r²SCAN run on Co₃MoN₄ in P-43m, no. 215 finished: density = 6.29 g/cm³, cohesive energy = 4.97 eV/atom, states at Fermi level = 0.072 per eV per atom